HSE06-D3(BJ) run on α-cristobalite SiO2(101) with 4.9 NH2 per nm², band of the antisymmetric N-H stretch of NH2 bonded to Si (2 modes per cell) at the reacting site after the step N-H* + HfCl4 → N-HfCl3* + HCl, 1.6 nm² cell (remark: not checked against measurements; one of several forms of this termination; the product may have lower forms) finished: infrared intensity (per cell, field normal to the surface) = 5.1 km/mol